First-principles data

* the reaction CH3CH(CH3)OH* → CH3CH(CH3)O* + H* on Ru(0001) precovered with 2.9 CH2CHCH2 per nm², 1.02 nm² cell: rev-vdW-DF2 length of the breaking O-H bond in the transition state 1.42 Å, modulus of the imaginary harmonic frequency of the transition structure on a rigid slab 1043 cm-1, q_ads(TS), net Bader charge -0.40 e, ZPE correction to the forward barrier -0.23 eV
* surface step CH₃CH₂OH* + F* → CH₃CH₂O* + HF* on an Rh(111) slab carrying 9.9 preadsorbed F atoms per nm², cell cross-section 1.01 nm^2: rev-vdW-DF2 length of the breaking O-H bond in the transition state 1.51 Å, H-F separation at the saddle point for the nascent bond 1.00 Å, modulus of the imaginary harmonic frequency of the transition structure on a rigid slab 101 cm-1, q_ads(TS), net Bader charge -0.25 e, ZPE correction to the forward barrier -0.07 eV
* formation of acac_ads and H_ads from Hacac_ads on the Ir(100) slab, Hacac: acetylacetone (enol), acac: acetylacetonate: rev-vdW-DF2 length of the breaking O-H bond in the transition state 1.33 Å, modulus of the imaginary harmonic frequency of the transition structure on a rigid slab 1394 cm-1, q_ads(TS), net Bader charge -0.49 e, ZPE correction to the forward barrier -0.18 eV
* CH₃OH* → CH₃O* + H* on Mo(110) precovered with 7.1 CO/nm², cell cross-section 1.12 nm^2: rev-vdW-DF2 (remark: the barrier may be too high, as the path starts above the reactants' lowest state) length of the breaking O-H bond in the transition state 1.20 Å, modulus of the imaginary harmonic frequency of the transition structure on a rigid slab 1162 cm-1, q_ads(TS), net Bader charge -0.27 e, ZPE correction to the forward barrier -0.19 eV